Computed values

Within r2SCAN+rVV10, the reaction Mo(CO)3(cht·H)* + H2 → MoH(CO)3* + cht·H2 on amorphous SiO2 with 4.1 OH per nm², carrying the product of O-H* + Mo(cht)(CO)3 → O-Mo(CO)3(cht·H)* (1.45 nm² cell) (remark: one patch of a glass that a learned potential made; the slab has a lower form) is found to have a final-state (FS) bond length of the new Mo–H bond of 1.74 Å.

Within PBEsol on HSE06 geometries, a Ga vacancy in zinc-blende GaAs in F-43m (charge -1, spin 1, about C3v symmetry, nucleus: Ga with 4 As at 2.46 to 2.48 Å, 2.46 Å from the atom with the most spin, mean of 6 alike) (remark: probably depends on the cell's size) is found to have an atomic spin population (Voronoi partitioning) of 0.023 electrons.

A C atom (in C3H6O; bonded to O and 2 C, and to Si of the surface) of reacted acetone (inserted into a surface Si-Si bond) on Si(100)-(2×1), with one Cl on each dimer atom (coverage 0.85 per nm²) was studied in PBEsol ΔSCF on r2SCAN+rVV10 geometries (remark: other products may be lower), where its BE(C 1s) relative to E_vac of the surface prior to adsorption (single-line experimental calibration) equals 291.14 eV.

Randomly placed interstitial H atoms in Ir in Fm-3m (5.8 per 100 lattice sites) was studied in LDA on PBEsol geometries, where its DOS at EF equals 0.84 states/(eV atom).

The 12 O atoms (those within 4 Å of the defect) at an O vacancy (charge +2; the missing O was bonded to 3 In and 1 Zn; nearest metals In at 2.2 Å, In at 2.3 Å, In at 2.6 Å, Zn at 2.7 Å and Ga at 3.1 Å) in melt-quenched amorphous InGaZnO4 (quench rate 3 K/ps) was studied in DFT (r2SCAN) (remark: not checked against measurements; a learned potential made the glass; without the cell's charged background, about 0.2 eV higher per unit of positive charge), where its mean initial-state O 1s core-level shift (CLS) in binding energy vs. the same atoms without the defect equals 0.40 eV.

Within r2SCAN+rVV10//rev-vdW-DF2, CH2CN* → CHCN* + H* on N/Ti-terminated TiN(100) (remark: not checked against measurements) is found to have an energy change of the surface reaction, each species adsorbed on its own of 1.10 eV.

Within hybrid DFT (HSE06), B incorporated on the Al sublattice in AlSb in F-43m (neutral charge state) is found to have a separation between the boron atom and each of its 4 nearest antimony atoms of 2.37 Å and a B–Sb bond-stretching force constant (4 nearest Sb neighbours) of 4.3 eV/Å².

Within hybrid DFT (HSE06), Ba incorporated on the Mg sublattice in normal spinel MgAl2O4 (remark: the carriers may be the host's own; a charge may not be stable) is found to have a highest stable charge q of 2 e.

Within PBE0-D3(BJ)//ωB97X-D3(BJ), the reactant complex of the gas-phase protolysis WH2Cp2 + HI → WHCp2I + H2 (spin-zero state) (remark: not checked against measurements) is found to have an enthalpy minus the summed enthalpies of the isolated reactants, all at 298 K of -39.2 kJ mol⁻¹.

Within HSE06 + transition-state theory with a kT/h prefactor, an Ga3≡N• dangling bond near the HfO2/GaN(0001) interface (1.1 Å into the GaN from interface 2, the N face, (000-1), of GaN against HfO2, total charge 0, reaction: N• + H2 → N-H + H) (remark: one path at one site in one model; the released atom ends up bonded, not free; may include a change elsewhere in the stack; not checked against measurements) is found to have a base-10 logarithm of the reverse rate constant (s⁻¹) including zero-point energy at 125 °C of -3.3 and a base-10 logarithm of the reverse rate constant (s⁻¹) including zero-point energy at 400 °C of 3.5.

Glide on (111) with slip vector 1/2[1-10] in NiSi2 in Fm-3m (interplanar spacing 1.55 Å at the slip plane) was studied in LDA on r2SCAN geometries (remark: not checked against measurements), where its unstable stacking energy, atoms relaxed only perpendicular to the fault plane equals 1106 mJ/m².

Within PBEsol ΔSCF on r2SCAN+rVV10 geometries, an O atom (bonded to 3 W of the surface) of reacted N2O (split into N2 (on W) and O (on W)) on pristine W(110) (coverage = 0.88/nm2) (remark: its lab check passed, but had no case like this; other products may be lower) is found to have an O 1s core-electron binding energy (CEBE) from EF on a scale anchored to one measured line of 530.80 eV.